[r²SCAN] monoclinic NbP2 (niobium diphosphide) in C2/m: theoretical density = 5.33 g/cm^3, E_hull (compound itself excluded from the hull) = -26 meV/atom, atomization energy per atom = 5.17 eV/atom, density of states at the Fermi level = 0.04 per eV per atom [measured: density 5.392 g/cm³ (X-ray)]
[r2SCAN+U] monoclinic Ba2CuO3 in C2/m: theoretical density = 6.20 g/cm^3, E_hull (compound itself excluded from the hull) = 16 meV/atom
[r²SCAN] monoclinic GeSb3O6 in P21: theoretical density = 5.43 g/cm^3, E_hull (compound itself excluded from the hull) = 87 meV/atom, atomization energy per atom = 4.25 eV/atom
[r²SCAN] tetragonal Ta2W3Sb2 in I4/mmm: theoretical density = 13.86 g/cm^3, E_hull (compound itself excluded from the hull) = 146 meV/atom, atomization energy per atom = 6.40 eV/atom, density of states at the Fermi level = 0.39 per eV per atom
[r²SCAN] tetragonal NiS (nickel(II) sulfide) in P42/m: theoretical density = 5.22 g/cm^3, E_hull (compound itself excluded from the hull) = 58 meV/atom, atomization energy per atom = 4.23 eV/atom [measured: NiS (millerite, R3m): density 5.5 g/cm³ (specific gravity), cohesive energy 4.12 eV per atom]
[r²SCAN] rhombohedral Mg3Ti5N8 in R-3m: theoretical density = 4.58 g/cm^3, E_hull (compound itself excluded from the hull) = -5 meV/atom, atomization energy per atom = 5.85 eV/atom, density of states at the Fermi level = 0.19 per eV per atom
[r²SCAN] monoclinic SrLaNbVO6 in P21: theoretical density = 6.17 g/cm^3, E_hull (compound itself excluded from the hull) = 23 meV/atom, atomization energy per atom = 6.57 eV/atom, density of states at the Fermi level = 0.23 per eV per atom
[r2SCAN+rVV10] cubic MgAgSn in F-43m: theoretical density = 6.21 g/cm^3, E_hull (compound itself excluded from the hull) = -12 meV/atom, atomization energy per atom = 2.95 eV/atom, density of states at the Fermi level = 0.33 per eV per atom
[r²SCAN] Nb2BAs in P63/mmc: theoretical density = 7.57 g/cm^3, E_hull (compound itself excluded from the hull) = 22 meV/atom, density of states at the Fermi level = 0.29 per eV per atom
[r2SCAN+U] cubic Ba2CuNbO6 in Fm-3m: theoretical density = 6.67 g/cm^3, E_hull (compound itself excluded from the hull) = 49 meV/atom
[r²SCAN] ZnPd3O7 in Pnma: theoretical density = 6.15 g/cm^3, E_hull (compound itself excluded from the hull) = 57 meV/atom, atomization energy per atom = 3.71 eV/atom
[r²SCAN] CsCu3O2 in P-3m1: theoretical density = 4.68 g/cm^3, E_hull (compound itself excluded from the hull) = -13 meV/atom, atomization energy per atom = 3.83 eV/atom
[r2SCAN+U] monoclinic LiNiO2 (lithium nickel oxide) in P21/c: theoretical density = 4.91 g/cm^3, E_hull (compound itself excluded from the hull) = 25 meV/atom [measured: LiNiO2 (R-3m): density 4.8 g/cm³]
[r2SCAN+U] monoclinic PbFe2O4 in P21: theoretical density = 5.86 g/cm^3
[r²SCAN] hexagonal Ti3W2ReSi12 in P6422: theoretical density = 7.09 g/cm^3, E_hull (compound itself excluded from the hull) = 21 meV/atom, atomization energy per atom = 5.62 eV/atom, density of states at the Fermi level = 0.45 per eV per atom
[r²SCAN] monoclinic La2RhIrB2 in P21: theoretical density = 8.59 g/cm^3, E_hull (compound itself excluded from the hull) = 33 meV/atom, atomization energy per atom = 6.21 eV/atom, density of states at the Fermi level = 0.25 per eV per atom
[r2SCAN+rVV10] orthorhombic CsAlTiO4 in Pna21: theoretical density = 3.61 g/cm^3, E_hull (compound itself excluded from the hull) = 1 meV/atom, atomization energy per atom = 6.08 eV/atom
[r²SCAN] orthorhombic Tl2CuBrCl2 in Cmmm: theoretical density = 6.08 g/cm^3, E_hull (compound itself excluded from the hull) = 81 meV/atom
[r2SCAN+D4] tetragonal HfPo in P4/nmm: theoretical density = 11.58 g/cm^3, E_hull (compound itself excluded from the hull) = 19 meV/atom, density of states at the Fermi level = 0.80 per eV per atom
[r2SCAN+D4] rhombohedral W2Mo2P3Te2 in R3m: theoretical density = 9.38 g/cm^3, density of states at the Fermi level = 0.285 per eV per atom
[rev-vdW-DF2] monoclinic Pb2BiAuS4 in Cm: theoretical density = 7.54 g/cm^3, E_hull (compound itself excluded from the hull) = 49 meV/atom
[r2SCAN+rVV10] PbSb2O6-type strontium metaantimonate: theoretical density = 5.49 g/cm^3, atomization energy per atom = 4.87 eV/atom
[r²SCAN] trigonal Ba2C6N in P-3m1: theoretical density = 4.44 g/cm^3, E_hull (compound itself excluded from the hull) = 35 meV/atom, atomization energy per atom = 6.34 eV/atom, density of states at the Fermi level = 0.17 per eV per atom
[r2SCAN+rVV10] orthorhombic Ca2HgSb2 in Cmc21: theoretical density = 6.01 g/cm^3, E_hull (compound itself excluded from the hull) = -13 meV/atom, atomization energy per atom = 3.04 eV/atom
[r²SCAN] K2NiF6 in P-3m1: theoretical density = 3.28 g/cm^3, E_hull (compound itself excluded from the hull) = -72 meV/atom, atomization energy per atom = 3.76 eV/atom
[r²SCAN] hexagonal MoN2 (molybdenum dinitride) in P63/mmc: theoretical density = 7.27 g/cm^3, atomization energy per atom = 5.48 eV/atom
[r²SCAN] orthorhombic GeRuO4 in Cmmm: theoretical density = 6.57 g/cm^3, E_hull (compound itself excluded from the hull) = 61 meV/atom, atomization energy per atom = 5.03 eV/atom
[r²SCAN] cubic HfIr3B in Pm-3m: theoretical density = 17.97 g/cm^3, E_hull (compound itself excluded from the hull) = 209 meV/atom, atomization energy per atom = 7.42 eV/atom, density of states at the Fermi level = 0.07 per eV per atom
[vdW-DF3-opt2] rhombohedral Sn2SbAs2 in R-3m: theoretical density = 6.61 g/cm^3, E_hull (compound itself excluded from the hull) = 72 meV/atom, density of states at the Fermi level = 0.48 per eV per atom
[r²SCAN] tetragonal Na3PrN in P4/nmm: theoretical density = 2.56 g/cm^3, E_hull (compound itself excluded from the hull) = 42 meV/atom, density of states at the Fermi level = 0.35 per eV per atom
[GGA-PBEsol] hexagonal Hf2IrAl3 in P63/mmc: theoretical density = 10.64 g/cm^3, E_hull (compound itself excluded from the hull) = -15 meV/atom, density of states at the Fermi level = 1.14 per eV per atom
[r²SCAN] MgZr2N3 in Pnma: theoretical density = 5.95 g/cm^3, E_hull (compound itself excluded from the hull) = 5 meV/atom, atomization energy per atom = 6.32 eV/atom, density of states at the Fermi level = 0.16 per eV per atom